Computed values

We ran PBEsol on trigonal YScAu2Ge2 (P3m1, no. 156) (remark: doubtful: the average over energy may be far from the value at the Fermi level itself, and can even change the other way) and found that its density of states within about 0.2 eV of the Fermi level is 0.290 states/eV per atom.